Computed values

1. R3̄c Al₂O₃(112̄3) covered by F4̄3m BeS(110), fit 2: r2SCAN+rVV10 ideal work of separation (W_sep) 1.14 J m⁻², smallest cross-interface atomic separation 1.56 angstrom, potential step due to the interface dipole 0.995 eV
2. Cu2TeCl (P4mm): r2SCAN+rVV10 bulk elastic modulus 25 GPa